AgCu2Al4 [R-3m] by r2SCAN -> lattice constant a 2.788 angstrom, lattice parameter c 46.13 angstrom, ρ 5.502 g/cm3, mean distance to the closest neighbouring atom 2.643 angstrom, minimum nearest-neighbour distance 2.546 angstrom
AuIn₃, film with its surfaces parallel to the (100) planes, t ≈ 10 Å, outermost In atoms replaced with Sn by r2SCAN -> density of states N(E) averaged over approximately EF ± 0.2 eV 0.443 states/eV per atom
Ge₃SSeTe [Cm, no. 8], (0 1 0) slab, 5.9-Å-thick slab by HSEsol -> calculated electronic band gap 0.86 eV
Li₂Nb₂Se₃S [P3m1, no. 156] by PBEsol (remark: without LO-TO splitting) -> highest phonon wavenumber at q = 0 (without LO–TO splitting) 418 cm⁻¹
Mn₄FeRu₃Ni₄Ga₄ [P4̄3m, no. 215] by LDA -> compression modulus 228 GPa
LaYNiCu [F4̄3m, no. 216], (1 1 0) slab, 4.9-Å-thick slab by HSE06 -> work function Φ 2.65 eV
ZrHfPd2 [Cmmm] by PET-MAD-S 1.6 (machine-learned potential) -> single-crystal elastic constant C11 121.4 GPa, single-crystal elastic constant C12 128.8 GPa, single-crystal elastic constant C13 123.9 GPa, single-crystal elastic constant C33 183.2 GPa, single-crystal elastic constant C44 35.57 GPa
MnSnSb₂O₈ [Cmmm, no. 65], (0 1 0) slab, 3.4-Å-thick slab by LDA (remark: not the ground state) -> work function Φ 6.25 eV
NbMo3S8 [Cm], sheet, 2 layers by rev-vdW-DF2 -> density of states N(E) averaged over approximately EF ± 0.2 eV 0.290 states/eV per atom
Ti₂MnTe₆ [C2/m, no. 12] by r²SCAN+rVV10 -> lattice constant a 14.46 angstrom, length of lattice vector b 3.828 angstrom, lattice parameter c 9.256 angstrom, ρ 6.218 g/cm3, mean distance to the closest neighbouring atom 2.737 angstrom, interaxial angle β in the conventional cell 107.2 deg
InS [Pnnm, no. 58], Ti at the In position (Ti_In), 6.25% Ti substitution by r2SCAN -> calculated maximum bandgap in the neighbourhood of the Fermi energy 0.720 eV, calculated HOMO-LUMO gap 0.000 eV; vs lab value: undoped InS (orthorhombic, Pnnm): band gap = 2.07 eV (4.2 K)
Ga4Al3As7 [C2], neutral Ga vacancy (site 1 of 2), 28-atom cell, from the pure elements by LDA (remark: doubtful: it includes the strain energy of another functional's geometry) -> defect formation energy 3.77 eV
Zr₄GaSb [P4/mcc, no. 124], neutral Sb monovacancy (V_Sb), supercell size: 24 atoms by r2SCAN -> average nearest-neighbor outward relaxation at the defect site -0.049 angstrom, maximum host-atom displacement 0.262 angstrom
fcc NpH₂, Ti at the Np position (Ti_Np), 1/8 substitution by LDA (remark: not the ground state) -> density of states N(E) averaged over approximately EF ± 0.4 eV 1.478 states/eV per atom, spin polarization near EF 76.69 %, total magnetic moment per cell 26.18 Bohr magnetons, highest spin moment of any atom 2.777 Bohr magnetons
β-Cr2N [P-31m], (10-10) surface, 12.3 Å film by r2SCAN -> mean distance to the closest neighbouring atom 1.888 angstrom, film thickness (nucleus to nucleus) 11.12 angstrom, minimum nearest-neighbour distance 1.813 angstrom
Y₄PoTe₃ [Pm3̄m, no. 221] by r2SCAN -> density of states N(E) averaged over approximately EF ± 0.4 eV 0.559 states/eV per atom, G_Hill 22.14 GPa, E_VRH 59.53 GPa, Poisson's ratio from the Hill-averaged bulk and shear moduli 0.344
HfZr₂TiS₈, neutral S monovacancy (V_S) (site 8 of 8) in a sheet, supercell size: 36 atoms, reference: pure elements by vdW-DF2 (remark: doubtful: it includes the strain energy of another functional's geometry) -> defect formation energy 2.69 eV
famatinite-type InGa₃P₄, Cd at the In position (Cd_In), 1/4 substitution by AM05 (remark: doubtful: it includes the strain energy of another functional's geometry) -> substitution energy 0.98 eV
antifluorite Mg₂Si, Sn at the Si position (Sn_Si), 1/16 substitution by r2SCAN -> substitution energy 0.01 eV
Nb₂Pt₂SeS₃Te₄, 2D slab by r2SCAN -> mean distance to the closest neighbouring atom 2.524 angstrom, vertical height h between the lowest and highest atoms 3.593 angstrom, lattice constant a 7.253 angstrom, length of lattice vector b 12.38 angstrom, average distance d_avg from Se to the 3 nearest atoms 2.543 angstrom, average distance d_avg from S to the 3 nearest atoms 2.472 angstrom
Ba₂SrAu₆ [P6/mmm, no. 191], (101̄0) slab, 7.1-Å-thick slab by HSE06 -> density of states N(E) averaged over approximately EF ± 0.2 eV 0.260 states/eV per atom
Rb₂UO₄ [I4/mmm, no. 139], (1 0 0) slab, 10.8-Å-thick slab by PBEsol -> conduction band minimum below the vacuum level 2.56 eV
AuGeAs₂ [I4̄2d, no. 122] by HSE06 -> density of states N(E) averaged over approximately EF ± 0.4 eV 0.355 states/eV per atom
MoPt₅Cu₄ [P4/mmm, no. 123], (1 1 0) slab, 3.9-Å-thick slab by PET-OMAD-S (machine-learned potential) -> surface energy σ 2.23 J/m²